Computed values

HfSi3CGe3 in R3m by GFN1-xTB (tight binding) (remark: without LO-TO splitting) => highest phonon wavenumber at q = 0 (without LO–TO splitting) 860 1/cm